Calculated properties

1. C dangling bond (backed by three C, a C on a Si site of the top layer) with Al in place of the C near the interface of SiO2 on the polar faces of 4H-SiC (model 4), in the 4H-SiC, 1.1 Å away from interface 1 with SiO2, Si face (0001): HISS (remark: one site in one model; a hybrid's energy for a metal is a doubtful reference; not checked against measurements) passivation reaction energy (negative if exothermic) exchanging atoms with fcc Al and graphite (Fermi level at mid-gap of 4H-SiC) -3.71 eV